Computed values

Formula; Case; Functional; Remark; QCC C_Q for In-115 [MHz]; η (EFG)
glassy InGaZnO4; "In atom (bonded to 6 O; 3.91 Å from the defect) at interstitial H (charge +1; as a hydroxyl; nearest metals Zn at 2.4 Å, Zn at 2.5 Å, Zn at 2.6 Å, In at 2.7 Å and Zn at 2.9 Å)"; DFT-r2SCAN; "such values missed their lab check, which had only other elements; a learned potential made the glass; includes a lasting rearrangement of the glass"; -170; 0.58